DFT results

- the second transition state in the aqueous cleavage of the Cd-Te bond of Cd(OH)(H2O)2-TeH (a cluster model of CdTe) by HF, 3 further explicit waters, etchant at 1 mol/L, a path on which the metal first binds the new group; at this point: Cd-O forms and Cd-Te breaks: B3LYP-D4/C-PCM Cd(central)–Te(leaving) bond length 3.673 Å, magnitude of the imaginary vibrational frequency 47 cm⁻¹, forming Cd–O bond distance 2.489 Å, ∠(forming bond, bond to LG) 144 °